Calculated properties

| formula | system | functional | remark | result |
|---|---|---|---|---|
| H-elimination step cyclo[CH2CH2CH2CH2CH2CH2CHCH]* → cyclo[CH2CH2CH2CHCH2CH2CHCH]* + H* on an Rh(111) slab | - | RPBE//rev-vdW-DF2 | not checked against measurements | reaction energy E_rxn, non-interacting separate adsorbates 1.04 eV |
| wz-CoO(0001) with 5.7 bridging OH nm⁻², as a model of the native oxide on cobalt | reaction HfCl4 → HfCl3* + Cl*, 1.40 nm² supercell | HSE06-D3(BJ)//r²SCAN+rVV10 | not checked against measurements | reaction energy from the separated reactants to the adsorbed products, with the surface annealed -3.79 eV |
| reaction Ti(N(CH3)2)3* → Ti(N(CH3)2)2* + N(CH3)2* on Al-terminated γ-TiAl(110) | - | optB88-vdW//rev-vdW-DF2 | this method puts whole depositions too far uphill | reaction energy E_rxn, non-interacting separate adsorbates 0.04 eV |
| reaction CH3CCH* + O* → CH2CCH* + OH* on the Mo(110) surface | - | r²SCAN+rVV10//rev-vdW-DF2 | not checked against measurements | reaction energy E_rxn, non-interacting separate adsorbates 1.27 eV |
| step in which adsorbed TaI5 and adsorbed AlI3 react to give adsorbed AlI4 and adsorbed TaI4 on Al-terminated Al3Ta(110) | - | r²SCAN+rVV10//rev-vdW-DF2 | this method puts whole depositions too far uphill; a bond is so stretched that an adsorbate may be little more than its pieces | reaction energy E_rxn, non-interacting separate adsorbates -0.39 eV |
| silicon (100)-(2×1) with a single fluorine on each dimer atom | etch step (*Si)SiF3 → *SiF + SiF2(g) (SiF2 leaving; once the site has reacted with 2 F2; Ge in place of one of the site's Si neighbours), 1.18 nm² surface cell | r²SCAN+rVV10 | not checked against measurements | ΔEr for forming the adsorbed products, before they desorb 2.26 eV |
| the reaction cyclo[CCHCHCHCH]* → CHCHCHCCH* on Ru(10-11) | - | optB88-vdW//rev-vdW-DF2 | not checked against measurements | reaction energy E_rxn, non-interacting separate adsorbates -0.40 eV |
| amorphous Al2O3 with a surface OH concentration of 7.2 × 10¹⁴ cm⁻² | etch step *Al + *OH + HF(g) + HF(g) → *Al-F + HF(g) + H2O(g) (HF turning OH into H2O, with a second HF as the proton's relay), 1.11 nm² surface cell | rev-vdW-DF2//r²SCAN+rVV10 | not checked against measurements; one patch of a glass that a learned potential made; the surface is metastable, as it has a lower form | reaction energy from the separated reactants to the separated products -0.63 eV; reaction energy ΔE = E(separated products) − E(separated reactants), best site found -0.68 eV; reaction energy before product desorption, relative to the separated reactants -1.58 eV; E_des of both gaseous products 0.96 eV |
| SiCl3I* → SiCl3* + I* on Si-terminated C54-TiSi2(111) (8.8 preadsorbed Si/nm²) | surface cell area 1.36 nm² | rev-vdW-DF2 | not checked against measurements | reaction energy E_rxn, non-interacting separate adsorbates -0.81 eV |
| amorphous SiO2 with a methylated surface, used as a model of SiOCH, having 2.8 Si-CH3 and 1.4 OH per square nanometer | reaction Ru(C6H6)(chd) → Ru(C6H6)* + chd (with further changes of bonds; Ru(C6H6)(chd) = (benzene)(1,3-cyclohexadiene)ruthenium), 1.45 nm² supercell | HSE06-D3(BJ)//r²SCAN+rVV10 | not checked against measurements; one patch of a glass that a learned potential made; other bonds change too; the slab may have a lower form | reaction energy from the separated reactants to the separated products 1.41 eV |
| the reaction CH3N(CH3)CH2CH* → N(CH3)2* + CH2CH* on Si-terminated CoSi2(111) | - | optB88-vdW//rev-vdW-DF2 | not checked against measurements | reaction energy E_rxn, non-interacting separate adsorbates 0.14 eV |
| the reaction IrF2* + H* → IrF* + HF* on Si-terminated IrSi(011) (axes b < a < c) | - | RPBE//rev-vdW-DF2 | this method puts whole depositions too far uphill | reaction energy E_rxn, non-interacting separate adsorbates -0.28 eV |